First-principles data

Formula & Symmetry & Functional & Real part of the dielectric function at 633 nm & Imaginary part of the dielectric function at 633 nm \\
\hline
La$_3$AsP$_2$ & I4/mmm, tetragonal & r2SCAN+rVV10 & 8.2 & 8.3 \\
V$_6$CP$_2$ & C2/m, monoclinic & r2SCAN & -0.20 & 25 \\
Ag$_4$ZnIn$_7$ & P$\bar{3}$m1, trigonal & r2SCAN & -28 & 22 \\
Ba2AgAuSb2 & P-6m2 & r2SCAN+rVV10 & 18 & 21 \\